First-principles data

According to LAK on r2SCAN geometries, an O atom (bonded to 2 In and 1 Zn; 3.26 Å from the defect) at interstitial H (charge -1; as a hydroxyl; nearest metals Ga at 2.4 Å, Zn at 2.6 Å, In at 2.8 Å, Ga at 3.1 Å and Zn at 3.3 Å) in InGaZnO4 with an amorphous structure (remark: such values missed their lab check; a learned potential made the glass; metals trap two of the electrons, and in HSE06 such forms are almost never as stable as charge +1; includes a lasting rearrangement of the glass) has a nuclear quadrupole coupling constant C_Q of ¹⁷O of 4.87 MHz.